Simulation summary

With HSE06, we obtain for germanium substituting for hafnium (Ge_Hf) in HfSiO4 (space group I41/amd) (global-minimum configuration found for each charge state) (remark: not checked against measurements) an ε(0/-2) − E_VBM at ΔV/V = -1.5% (hydrostatic) of 4.150 eV, an ε(0/-2) − E_VBM at ΔV/V = +1.5% (hydrostatic) of 3.710 eV, an ε(0/-2) − E_VBM at -2% biaxial (001) strain of 4.467 eV, an ε(0/-2) − E_VBM at +2% biaxial (001) strain of 3.437 eV, a (0/-2) charge transition level above the VBM at -1% strain under uniaxial stress along [100], most favorable defect orientation of 4.061 eV and a (0/-2) charge transition level above the VBM at +1% strain under uniaxial stress along [100], most favorable defect orientation of 3.814 eV.
With rev-vdW-DF2, we obtain for adsorbed SiO on Mo(111) (remark: this method missed its lab check) an adsorption energy, with more negative values meaning stronger binding of -4.12 eV and a formation energy referenced to gas-phase H2O, SiH4 and H2 of -2.81 eV.
Calculations on a Ga atom (bonded to 4 O; 3.77 Å from the defect) at interstitial H (charge -1; as a hydroxyl; nearest metals Zn at 2.5 Å, In at 2.7 Å, Ga at 2.8 Å, In at 2.8 Å and In at 3.0 Å) in a-InGaZnO (In:Ga:Zn = 1:3:2) with r2SCAN (remark: not checked against measurements; a learned potential made the glass; metals trap two of the electrons, and in HSE06 such forms are almost never as stable as charge +1; includes a lasting rearrangement of the glass; without the cell's charged background, about 0.2 eV higher per unit of positive charge; with the core hole its sign may differ) yield an initial-state ΔBE(Ga 1s) vs. the Ga mean in the defect-free film of -0.17 eV and a Ga 1s binding energy shift without final-state effects, relative to the same atom in the absence of the defect of -0.05 eV.
Calculations on adsorbed CH3CH(CH2)OH on Cu(111) with r2SCAN+rVV10//rev-vdW-DF2 (remark: the same calculation in rev-vdW-DF2 missed its lab check) yield a formation energy referenced to gas-phase CH4, H2O and H2 of 2.66 eV.
With ωB97X-D3(BJ), we obtain for the reactant complex of the gas-phase ligand exchange IrF6 + TiCl4 → IrClF5 + TiCl3F (quartet) a Ti–F separation for the bond created by the reaction of 1.98 Å and a Ti–F Mayer BO (bond made in the reaction) of 0.45.
With PBEsol on rescaled r2SCAN geometries, we obtain for H trapped at a vacancy of C in VC (space group Fm-3m) (H next to 6 V) (remark: not checked against measurements; run without spin, though r2SCAN would give the crystal moments) a vacancy trapping energy of interstitial hydrogen neglecting zero-point energy (positive when trapping is favorable) of 1.79 eV and an E_b(H–vacancy) for interstitial H (positive = bound, incl. r²SCAN ZPE) of 1.94 eV.
With LAK on r2SCAN geometries, we obtain for an In atom (bonded to 5 O; 2.69 Å from the defect) at an O vacancy holding two H (charge 0; as two H on metals; the missing O was bonded to 3 In and 1 Ga; nearest metals Ga at 1.8 Å, In at 2.3 Å, In at 2.7 Å, In at 2.7 Å and In at 3.4 Å) in amorphous In-Ga-Zn oxide (In:Ga:Zn = 3:1:1) (remark: such values missed their lab check, which had only other elements; a learned potential made the glass; the sign means little, as η is near 1) a ¹¹⁵In quadrupolar coupling constant C_Q of -372 MHz.
With optB88-vdW//rev-vdW-DF2, we obtain for the decomposition of adsorbed Ta(CH3)(NH2)Cl2 to adsorbed Ta(CH3)(NH)Cl2 and adsorbed H on the nitrogen-terminated (10-11) face of ε-TaN (remark: this method puts whole depositions too far uphill) an energy change of the surface reaction, each species adsorbed on its own of -1.34 eV.
Calculations on lithium substituting for indium (Li_In) in bixbyite In2O3 (In(C2) site, q = -2, without phonon-carrier scattering, n_def = 1e20 cm⁻³, T = 300 K, RTA) with PBEsol (partly with r2SCAN force constants) + T-matrix and Boltzmann transport (remark: the same calculation in r2SCAN missed its lab check on dopants that give free carriers; the defect's scattering is probably a little low; the change in the bonds probably reaches beyond the atoms calculated; rough, as an atom is too loosely held to be harmonic) yield an upper cutoff frequency for 50% of the cumulative phonon thermal conductivity of 1.3 THz and a phonon mean free path at 50% cumulative thermal conductivity of 120 nm.
Calculations on a defect pair of a gallium-on-zinc antisite and magnesium substituting for zinc (Ga_Zn–Mg_Zn) in InGaZnO4 (space group P2/m) (Ga and Zn ordered in rows, charge +1, atom: Mg with 5 O at 1.96 to 2.20 Å, part of the defect) with r2SCAN yield a net Bader charge on Mg in the ground state of 1.67 e.
Calculations on GaAs (space group F-43m) (in shear on (110) along [1-10], other stresses relaxed) with r2SCAN yield a frequency of the softest non-translational phonon mode in a small supercell under 31.5% shear strain (negative values denote imaginary modes) of 1.71 THz.
With rev-vdW-DF2//r2SCAN+rVV10, we obtain for a full inhibitor layer of benzoic acid (bound by PhCOOH → C7H5O2* + ½ H2) on bare Ru(0001) slab (A = 1.57 nm², θ = 1.9 molecules nm⁻²) (remark: r2SCAN+rVV10 missed its lab check on layers' densities and losses) an average ΔE of reaction per molecule of -3.10 eV and a ΔE for re-adding the most weakly bound molecule to the layer of -3.12 eV.
Calculations on InAs (F-43m) with Cd on 6.25% of the In sites (1.1×10²¹ cm⁻³) (periodic array of neutral dopants, at the undoped r2SCAN+rVV10 lattice, no spin-orbit coupling) with LAK on r2SCAN geometries (remark: not checked against measurements) yield a valence band maximum relative to the Fermi level of 0.252 eV and an energy difference between the conduction band edge and the Fermi level (E_c − E_F) of 0.839 eV.
With RPBE//r2SCAN+rVV10, we obtain for the reaction N-MoCl4* + NH3 → N-MoCl3(NH2)* + HCl (co-reactant's ligand exchange; following N-H* + MoCl5 → N-MoCl4* + HCl; the grafted Mo is bonded to one N of the surface; one surface proton has also moved) on β-Si3N4(0001) terminated with 6.0 NH2 and 6.0 NH groups per nm² (1.50 nm² slab cell) (remark: r2SCAN+rVV10 missed its lab check on barriers) an activation barrier relative to the adsorbed state of 1.09 eV and a transition-state energy relative to the separated reactants of 0.74 eV.
Calculations on tetragonal (P42/nmc) HfO2 with Te on 12.5% of the cation sites (stress-free, one quasi-random Hf28Te4O64 cell) with LDA (remark: not checked against measurements; the tetragonal cell is distorted, and is tetragonal only on average) yield a pseudocubic lattice parameter, shortest axis of 5.056 Å, a middle pseudocubic lattice parameter of 5.083 Å and a longest cell edge in the pseudocubic setting of 5.183 Å.
Calculations on gaseous FeCpCl(CO)2 with ωB97M-V//PBE0-D3(BJ) yield a ground-state 2S+1 of 1.
Calculations on an overlayer of CH2CHCH2 species on the NiSi(010) slab terminated by both Ni and Si atoms (bulk axes b < a < c) (simulation cell of 1.16 nm² in the surface plane) with RPBE//rev-vdW-DF2 (remark: not checked against measurements) yield an average formation energy per adsorbate at a coverage of 0.9 nm⁻², relative to gas-phase CH4 and H2 of 2.73 eV, an average formation energy per adsorbate at a coverage of 2.6 nm⁻², relative to gas-phase CH4 and H2 of 2.88 eV, an average formation energy per adsorbate at a coverage of 3.5 nm⁻², relative to gas-phase CH4 and H2 of 3.19 eV, an average formation energy per adsorbate at a coverage of 4.3 nm⁻², relative to gas-phase CH4 and H2 of 3.32 eV, an average formation energy per adsorbate at a coverage of 5.2 nm⁻², relative to gas-phase CH4 and H2 of 3.59 eV and an average formation energy per adsorbate at a coverage of 6.9 nm⁻², relative to gas-phase CH4 and H2 of 4.13 eV.
Calculations on Cd-doped polar orthorhombic ZrO2 (Pca2₁) with Cd on 6.25% of cation sites and charge-compensating vacancies on 3.12% of O sites (no applied stress, one quasirandom Zr30Cd2O62 supercell, single-domain homogeneous reversal, Pbcm-mediated, O crossing from one side of the cation planes to the other) with LDA (remark: the same calculation in r2SCAN+rVV10 missed its lab check; real films switch at far lower fields) yield a forward-switching intrinsic E_c, from the steepest gradient of the energy–polarization path of 15.8 MV/cm and an E_c,int from the path's maximum slope, backward direction of 15.8 MV/cm.
Calculations on the Si_Al substitutional defect at the NiAl(110)/Ru(0001) coincidence-lattice interface (one solute atom per 0.93 nm², with Ru strained -0.2% and -2.2% to fit a 8:15 surface-cell match at 30° rotation) with r2SCAN (remark: not checked against measurements; an idealized interface, with no sites tried inside the Ru; the conductor would break within itself first) yield an E_seg^FS, substitutional solute from bulk NiAl to the NiAl fracture surface (negative = bound) of -0.29 eV.
With LAK on r2SCAN geometries, we obtain for an O atom (bonded to 1 In and 2 Ga; 3.88 Å from the defect) at interstitial H (charge +1; as a hydroxyl; nearest metals In at 2.6 Å, In at 2.7 Å, In at 2.7 Å, Zn at 2.8 Å and Ga at 3.2 Å) in a-InGaZnO (In:Ga:Zn = 2:1:1) (remark: such values missed their lab check; a learned potential made the glass) a C_Q(¹⁷O) of 4.81 MHz.
With LDA on r2SCAN geometries, we obtain for the intrinsic stacking fault on (111) in Pt (space group Fm-3m) (ε_zz = +3% (z ∥ plane normal), enthalpy at the corresponding fixed σ_zz) (remark: not checked against measurements) a fault energy per unit area of 264 mJ/m².
Calculations on the gas-phase reaction As(OiPr)3 → AsH(OiPr)2 + Me2CO with r2SCAN-D4//PBE0-D3(BJ) (remark: not checked against measurements) yield a ΔH(298 K) of reaction of 95.3 kJ/mol.
Calculations on a Si dangling bond (backed by three Si, a model of the Pb1 centre) with P in place of the Si near the interface of interface between Si4O5N2 and Si(001) (in the silicon, 1.1 Å away from interface 2) with TASK (remark: one site in one model; one charge is only metastable; the same calculation in HSE06 missed its lab check) yield an E_t − E_v (+2/+1), Si of -0.69 eV, an E_t − E_v (+2/0), Si of -1.15 eV and an E_t − E_v (+1/0), Si of -1.60 eV.
With r2SCAN+rVV10, we obtain for one Cl2 molecule in organosilicate glass (SiCOH) with CH3/Si = 1/3 (Si30C10O55H30 model) (at the bottleneck of one simulation cell, centered 1.67 Å from the nearest atom of the unperturbed glass, shortest guest–host contact Cl···H 2.56 Å) (remark: not checked against measurements; the glass is a bond-switching model; the top is approximate, as no saddle converged) a bottleneck energy of the easiest permeation path through the glass, relative to the permeant in vacuum of -0.10 eV, a diffusion activation energy E_D (maximum along the most favourable pathway through the glass, measured from the most stable site) of 0.41 eV and a ZPE correction to the activation energy of permeation of 0.02 eV.
With optB88-vdW//rev-vdW-DF2, we obtain for the reaction COOH* → CO* + OH* on Ni-terminated δ-Ni2Si(100) (axes b < a < c) (remark: the same calculation in rev-vdW-DF2 missed its lab check) a barrier height from the adsorbed reactant to the transition state of 0.21 eV.
Calculations on O diffusion along the coincidence interface of Rh(111) with Ti-terminated TiN(111) (matched at 16:13 surface cells, rotated by 13.9°, TiN strained by -0.4% and -0.4%) with RPBE (remark: the same calculation in r2SCAN missed its lab check; an idealized interface) yield an energy of substitutional O relative to the lowest-energy O configuration there of 0.44 eV and an energy difference between interstitial O and the most stable state of O there of 0.00 eV.
With transition-state theory on r2SCAN+rVV10, we obtain for the etch step *IrF4 + *F → IrF5(g) (the Ir is an adatom, and takes F from the terrace) on Ir(111) with its terrace covered by 3.9 F per nm² (lateral cell area of 1.02 nm²) (remark: not checked against measurements; the products lie above the transition state) a log10 of the rate coefficient for barrier crossing in s⁻¹ at 25 °C of 0.9, a log10 of the rate coefficient for barrier crossing in s⁻¹ at 250 °C of 6.2 and a log10 of the rate coefficient for barrier crossing in s⁻¹ at 600 °C of 9.0.
Calculations on interstitial carbon (C_i) diffusion in monoclinic HfO2 (path: the lowest for long-range travel along one line, charge +4) with HSE06 (remark: not checked against measurements) yield a migration barrier of 0.78 eV.
Calculations on a 5-layer stack of WSe2 in AbA CaC AbA BcB CaC stacking (sites lettered from the bottom, anions in capitals) with HSE06 on r2SCAN+rVV10 geometries (remark: not checked against measurements) yield an energy of the valence band top at the Gamma point measured from the vacuum level above of -5.313 eV, a layer-projected weight of the valence band maximum (VBM) on layer 1 from the bottom of 2 %, a layer-projected weight of the valence band maximum (VBM) on layer 2 from the bottom of 11 %, a layer-projected weight of the valence band maximum (VBM) on layer 3 from the bottom of 31 %, a layer-projected weight of the valence band maximum (VBM) on layer 4 from the bottom of 42 % and a layer-projected weight of the valence band maximum (VBM) on layer 5 from the bottom of 14 %.
With r2SCAN+rVV10, we obtain for one Ne atom in amorphous SiN:H containing 20 at.% hydrogen (modeled as Si44N62H26) (static structure, most stable location in one simulation box, center-to-nearest-atom distance in undisturbed glass: 2.94 Å, shortest contact: Ne···H 2.94 Å) (remark: the glass is a bond-switching model) a Bader topological charge of Ne of -0.02 e, a maximum host-atom displacement of 0.02 Å and a glass deformation energy E_def of 0.00 eV.
With PBEsol, we obtain for TiO2 with a rutile-type crystal structure ((110) film at +1% biaxial strain, space group Imma, the ideal rutile cell's axes a ≤ b) (remark: the same calculation in r2SCAN+rVV10 missed its lab check; r2SCAN+rVV10 missed a lab check of how strain shifts anatase's soft mode; undoped rutile TiO2 comes out much too soft) a soft-mode frequency along the a axis of 83 cm-1, a soft-mode frequency ω_s in the b direction of 83 cm-1, an ω_soft (E ∥ c) of 21 cm-1, a soft-mode fraction of the ionic dielectric constant along a of 0.28, a relative contribution of the soft mode to the lattice dielectric constant along b of 0.28 and a soft-mode share of the c-axis lattice permittivity of 0.20.
Calculations on a C atom (in C5H8O2; bonded to O and 2 C) of reacted acetylacetone (enol) (inserted into a surface Ge-Si bond) on Si0.5Ge0.5(100) surface with OH bound to the Si atom and H to the Ge atom of each dimer, on alternating sides of the row (0.82 nm⁻² coverage) with PBEsol ΔSCF on r2SCAN+rVV10 geometries (remark: one random arrangement of the alloy; other products may be lower; less sure, as electrons probably drifted into a level that the hole pulls down) yield a BE(C 1s) relative to E_vac of the surface prior to adsorption (single-line experimental calibration) of 290.67 eV.